## amorphous Si3N4 with surface densities of 4.3 NH2 and 4.3 NH per nm², reaction C7H5O2* + H* → C6H6 + CO2* at a full inhibitor layer of benzoic acid (bound by PhCOOH + NH2* → C7H5O2* + NH3; 4.3 per nm²), 1.16 nm² of surface per supercell
r²SCAN+rVV10 results
remark: one patch of a glass that a learned potential made; the slab has a lower form
partial charge of the reacting N atom at the transition state from Bader analysis: -2.25 e
partial charge of the reacting H atom at the transition state from Bader analysis: 0.15 e